Calculations on scandium mononitride (Fm-3m) (in shear on (111) along [11-2], other stresses relaxed) with r²SCAN yield a true shear stress at a shear strain of 1.4% of 2.27 GPa, a true shear stress at a shear strain of 3.5% of 5.73 GPa and a true shear stress at a shear strain of 7% of 11.5 GPa.

With GGA-PBEsol, we obtain for ruthenium metal (Fm-3m) (under a constant hydrostatic tension of 2 GPa, in shear on (111) along [11-2], other stresses relaxed, stress and strain counted from the hydrostatic state) (remark: past the first instability in r2SCAN) a true shear stress at a shear strain of 10.5% of 15.9 GPa, a true shear stress at a shear strain of 14% of 20.0 GPa, a true shear stress at a shear strain of 17.5% of 22.9 GPa, a true shear stress at a shear strain of 21% of 24.2 GPa and a true shear stress at a shear strain of 24.5% of 23.4 GPa.